When the reaction [C5H7O2]* + HfCl4 → Cl* + [C5H7O2]HfCl3 at a full inhibitor layer of acetylacetone (enol) (bound by Hacac + NH2* → C5H7O2* + NH3; 3.4 per nm²), less one molecule per cell, on a-Si3N4 surface bearing 4.3 NH2 groups and 4.3 NH groups per nm² (A = 1.16 nm², P = 10 Pa) is calculated with transition-state theory on r2SCAN+rVV10 (remark: not checked against measurements; an unconfirmed saddle; its edge-sharing tetrahedra may be unusually reactive; one patch of a glass that a learned potential made; the separated products may be too high; the slab has a lower form; with estimated vibrations), the log₁₀ of the net reaction rate per surface site (s⁻¹) at 150 °C, side reactions ignored is -12.5, the log₁₀ of the net reaction rate per surface site (s⁻¹) at 250 °C, side reactions ignored is -7.8 and the log₁₀ of the net reaction rate per surface site (s⁻¹) at 350 °C, side reactions ignored is -6.4. When the reaction HfCp(NMe2)3 → C11H22HfN3* + H* (by C-H scission; HfCp(NMe2)3 = (cyclopentadienyl)tris(dimethylamido)hafnium) at a full inhibitor layer of trichloro(propyl)silane (bound by Si(nPr)Cl3 → SiC3H7* + 3 Cl*; 1.3 per nm²), less one molecule per cell, on bare W(110) (1.48 nm² cell, gas at 10 Pa) is calculated with transition-state theory on optB88-vdW//r2SCAN+rVV10 (remark: not checked against measurements; an unconfirmed saddle; the inhibitors move aside, over an unknown barrier; with estimated vibrations), the log₁₀ of the net reaction rate per surface site (s⁻¹) at 150 °C, side reactions ignored is 4.1, the log₁₀ of the net reaction rate per surface site (s⁻¹) at 250 °C, side reactions ignored is 4.1 and the log₁₀ of the net reaction rate per surface site (s⁻¹) at 350 °C, side reactions ignored is 4.0.